{"formula": "bare W(110)", "case": "reaction Hf(NMe2)4 → C8H23HfN4* + H* (by C-H scission; Hf(NMe2)4 = tetrakis(dimethylamido)hafnium) at a full inhibitor layer of aniline (bound by aniline → C6H6N* + ½ H2; 2.7 per nm²), less one molecule per cell,, 1.48 nm² cell", "xc": "r2SCAN+rVV10", "reacting C···H separation at the transition state [Å]": 1.54, "reacting H···W separation at the transition state [Å]": 1.85, "reacting C···W separation at the transition state [Å]": 2.60}
{"formula": "bare Ru(0001)", "case": "reaction Hf(NMe2)4 → C8H23HfN4* + H* (by C-H scission; Hf(NMe2)4 = tetrakis(dimethylamido)hafnium) at a full inhibitor layer of phenol (bound by phenol → C6H5O* + ½ H2; 2.5 per nm²), 1.57 nm² cell", "xc": "r2SCAN+rVV10", "reacting C···H separation at the transition state [Å]": 1.51, "reacting H···Ru separation at the transition state [Å]": 1.90, "reacting C···Ru separation at the transition state [Å]": 3.38}